DFT results

monoclinic hafnium titanium niobium nitride HfTi4NbN6 [Pm, #6], neutral nitrogen vacancy defect (Vac_N) (next to 1 Nb and 5 Ti), 24-atom simulation cell, with respect to the elemental phases; HSE06 hybrid DFT (remark: doubtful: it includes the strain energy of another functional's geometry); energy of formation: 2.5 eV
Fe4Co3Pd [I4/mmm]; r2SCAN meta-GGA (remark: doubtful: it relaxed to a cell whose proportions differ from the given one's by over 8%); frequency of the lowest Γ-point optical mode (negative values denote imaginary frequencies): 137.0 1/cm
tetragonal Ta4Mo5 intermetallic [I4/mmm, #139]; MS0; calculated band gap: 0.0 eV
monoclinic rubidium lithium cadmium oxide RbLiCd3O4 [Cm, #8]; DFT (PBEsol); calculated widest band gap in the vicinity of the Fermi level: 0.775 eV; calculated E_LUMO − E_HOMO: 0.775 eV
orthorhombic V2RhPt intermetallic [Cmmm, #65]; DFT (PBEsol); N(E) within ~0.4 eV of EF: 0.886 states/eV per atom
rhombohedral ordered Mg0.25Hg0.75Se0.25Te0.75 [R3m, #160], (11-20)-oriented surface, thickness t = 11.3 Å; DFT (PBEsol); ionization potential: 5.1 eV
trigonal hafnium iridium antimonide Hf6IrSb2 [P31m, #157], neutral hafnium vacancy defect (Vac_Hf) (13-fold site), 27-atom simulation cell, with respect to the elemental phases; r²SCAN+D3(BJ); energy of formation: 2.8 eV
RhCu4Al5 [P4/m], (110) surface, 9.3 Å film; r2SCAN meta-GGA; average nearest-neighbour interatomic distance: 2.502 Å; height difference between the highest and lowest nuclei in the film: 8.233 Å; minimum nearest-neighbour distance: 2.452 Å
monoclinic aluminum orthoniobate, phosphorus replacing oxygen (P_O) (site 1 of 4), sublattice concentration 1/32; HSE06 hybrid DFT; lattice constant a: 12.44 Å; lattice constant b: 3.756 Å; length of lattice vector c: 6.467 Å; average nearest-neighbor distance at the 2-coordinate dopant site: 2.271 Å; change in average atomic volume: 2.497 %
BeHg3S4 [I-42m], (100) surface, 14.0 Å film; N12; electron affinity (EA): 5.4 eV
tetragonal calcium titanium trioxide [I4/mcm, #140]; HSE06 hybrid DFT; E_form: -3.3 eV per atom [experimental value: CaTiO3 (α): formation enthalpy = -1658.5 kJ/mol, or -3.4379 eV/atom (298 K)]
AgHg2GaSe4 [Ama2]; PET-OMat-S (machine-learned potential); V/N: 28 Å³ per atom
orthorhombic TiNb2Ru6Al3 intermetallic [Immm, #71]; HSE12s; calculated band gap: 0.0 eV
HfRhSi [Pnma]; MS0 (remark: doubtful: it includes the strain energy of another functional's geometry); E_form: -1.0 eV per atom
indium(II) selenide (InSe), (001) surface slab, thickness ~9 Å, Ga replacing the outermost In atoms; DFT (PBEsol); WF: 4.4 eV
tetragonal PtAg8 intermetallic [I4/mmm, #139]; HSE06 hybrid DFT (remark: doubtful: it includes the strain energy of another functional's geometry); E_form: 0.0 eV per atom
trigonal Cr2Mn intermetallic [P-3m1, #164], (11-20)-oriented surface, thickness t = 9.8 Å; vdW-DF3-opt1 (remark: doubtful: it includes the strain energy of another functional's geometry); specific surface energy: 3.4 J m-2
orthorhombic ordered Hf4Al0.5Ga0.5GeB2 [Imm2, #44]; optPBE-vdW (remark: doubtful: it includes the strain energy of another functional's geometry); excess enthalpy over a mechanical mixture of P-6m2 Hf4GaGeB2 and P-6m2 Hf4AlGeB2: 2.099 meV atom⁻¹
trigonal potassium lithium rhodium fluoride KLiRhF6 [P312, #149], (11-20)-oriented surface, thickness t = 7.8 Å; GAM; WF: 7.0 eV
rhombohedral barium tungsten oxide Ba3W2O9 [R-3c, #167], zinc replacing tungsten (Zn_W), sublattice concentration 1/4; PBE0; net spin magnetic moment per cell: 4 Bohr magnetons; largest local magnetic moment (spin contribution): 0.788 Bohr magnetons
tetragonal RuRhNi2 intermetallic [I-4m2, #119]; r²SCAN+rVV10; E_form: 0.1 eV per atom
TaMo6 [R-3m], (0001) surface, 12.7 Å film; BEEF-vdW; N(E) within ~0.2 eV of EF: 0.956 states/eV per atom
monoclinic VPt3 intermetallic [P21/m, #11], (100)-oriented surface, thickness t = 9.4 Å; DFT (PBEsol); WF: 5.4 eV
rhombohedral AsSn2Te [R3m, #160], germanium replacing arsenic (Ge_As), sublattice concentration 1/7; HSE06 hybrid DFT; N(E) within ~0.4 eV of EF: 0.373 states/eV per atom